quartz (silica) (P3_221, No. 154), Ge–P defect pair (Ge_Si–P_Si), charge 0, spin 1/2, about C1 symmetry, nucleus: O with 1 Si at 1.60 Å and 1 Ge at 1.78 Å, 1.78 Å from the atom with the most spin, the higher in isotropic coupling's size of 2 such; HSE06 hybrid DFT (remark: this charge is never the stable one); spin-up minus spin-down p occupation in the atom's PAW sphere 0.025 electrons